Simulation summary

ordered Cd0.8Zn0.2O (No. 87) by MACE-MPA-0 (machine-learned potential) → C44 47.84 GPa, Poisson's ratio (Hill) 0.339, longitudinal wave speed c_L in a polycrystal 4.998 km/s, polycrystalline transverse sound velocity 2.465 km/s, Θ_D (elastic) 351.2 K
HfPd2NiSi4 (No. 6) by PET-OMat-S (machine-learned potential) → mean atomic volume 15 Å^3/atom
Cs2CuCr3F12 (No. 166) by PBE+U → mean atomic volume 17 Å^3/atom
VSn2S6 (No. 164), -2% (0001) biaxial strain by PBE+D3(BJ) → a-axis length 3.479 Å, c-axis lattice parameter 17.30 Å, mass per unit volume 4.402 g cm⁻³, nearest-neighbor distance averaged over all atoms 2.492 Å, shortest S–neighbor distance in the first coordination shell 2.409 Å, maximum first-shell S–neighbour separation r_max 2.534 Å